Compound & Space group & System & Functional & Result \\
\hline
Pd9TaZn2 & P4/mmm, #123 & neutral palladium on the tantalum site (Pd_Ta), pure-element reservoirs, 48-atom supercell & DFT (r2SCAN) & E_f 2.3 eV \\
(110) Au4InSc5 surface & P4/mmm, #123 & slab thickness = 9.5 Å & DFT (r2SCAN) & mean nearest-neighbour (NN) spacing 2.841 Å; slab thickness d between the centres of the outermost atoms 7.344 Å; minimum interatomic distance 2.766 Å \\